## VO [Cmcm]
DFT-HSE06 results
theoretical least direct gap: 3.27 eV
density: 5.64 g/cm³
energy above competing phases: 16 meV/atom
measured: VO (Fm-3m): density 5.758 g/cm³